First-principles data

r²SCAN+rVV10 predicts that wurtzite-type Al₀.₆₇Sc₀.₃₃N with zinc substituted on 8.33% and titanium on 8.33% of the cation sites (zero stress, one Al₂₄Sc₁₆Ti₄Zn₄N₄₈ SQS supercell, coherent switching path through the planar layered-hexagonal structure) has an average displacement of the anions with respect to the cations of 0.974 Å and a Z* of an anion averaged over its travel of -3.07 e.
r²SCAN+rVV10 predicts that polar orthorhombic (Pca21) Hf0.5Zr0.5O2 with Mg on 3.12% of the cation sites and Ta on 6.25% of the cation sites (stress-free, one quasi-random Zr15Hf14Ta2MgO64 cell, uniform polarization reversal with oxygen crossing the cation planes, through Pbcm) has an average displacement of the anions with respect to the cations of 0.699 Å and a Z* of an anion averaged over its travel of -2.02 e.